Q: What does r²SCAN give for CoZn (space group P-6m2)?
A: The total magnetic moment per atom is 0.9 μ_B/atom.

Task: estimate the HSE06@PBE result for tetragonal Zr2HfO6 (space group I4/mmm).
Answer: calculated minimum vertical band gap 5.587 eV